At the r2SCAN level, CeNi₂Zn (space group P6₃/mmc) shows a Ce 5d PDOS per atom integrated over occupied states of 2.8, a normalized first moment of the occupied Ce 5d projected density of states about E_F of -2.63 eV, a Ce 4f PDOS per atom integrated over occupied states of 1.1, a normalized first moment of the occupied Ce 4f projected density of states about E_F of -0.75 eV, a Ni 3d PDOS per atom integrated over occupied states of 8.9 and a normalized first moment of the occupied Ni 3d projected density of states about E_F of -2.06 eV.
According to HSE06, RbBa2ReN4 (space group Pmn21) has a calculated smallest valence-to-conduction band separation at the same k-point of 3.18 eV, a calculated energy gap including spin-orbit interaction of 3.16 eV and a calculated minimum direct band gap with spin-orbit coupling of 3.17 eV.
At the r2SCAN+rVV10 level, Cs3Sc3TiS8 (space group R-3m) shows a Bader partial charge averaged over Cs sites of 0.80 e, a Bader partial charge averaged over Sc sites of 1.88 e, a Bader partial charge averaged over Ti sites of 1.92 e and a Bader partial charge averaged over S sites of -1.25 e.
At the r2SCAN level, Sc₄Mn₂Ga₃C₃ (space group C2/c) shows an E_f of -0.53 eV/atom.